According to RPBE ΔSCF on r2SCAN+rVV10 geometries, a surface Co atom (bonded to 9 Co, and to S of the adsorbate; 0.1 Å above the adsorbate-free surface's top heavy atom; one of 2 alike) beside intact adsorbed BuSH on adsorbate-free Co (0001) facet (at a coverage of 1.19/nm²) (remark: its lab check passed, but had no case like this; at best metastable, as a reacted form is lower; about the mean of a spin-split line) has a cobalt 2p3/2 core-electron binding energy shift (ΔCEBE) from the same level in the substrate of -0.13 eV.
According to PBEsol ΔSCF on r2SCAN+rVV10 geometries, a surface Co atom (bonded to H and 7 Si, and to C of the adsorbate; 0.4 Å below the adsorbate-free surface's top heavy atom) beside reacted InMe3 (split into CH3In (on Co and Si), CH3 (on Co and Si) and CH3 (on Si)) on clean Si-Co-Si trilayer-terminated CoSi2(111) (at a coverage of 0.91/nm²) (remark: its lab check passed, but had no case like this; other products may be lower) has a cobalt 2p3/2 core-electron binding energy shift (ΔCEBE) from the same level in the substrate of -0.14 eV.
At the HSE06 ΔSCF on r2SCAN+rVV10 geometries level, a Co atom (in C12H10Co2O6; bonded to 6 C and Co) of reacted dicobalt hexacarbonyl tert-butylacetylene (rearranged) on pristine (-111) facet of m-ZrO2 (at a coverage of 0.75/nm²) (remark: not checked against measurements; other products may be lower; less sure for a transition metal in a compound) shows a core-level Co 2p3/2 binding-energy shift (relative to Co bonded to 5 C and Co in gaseous CCTBA) of -0.36 eV.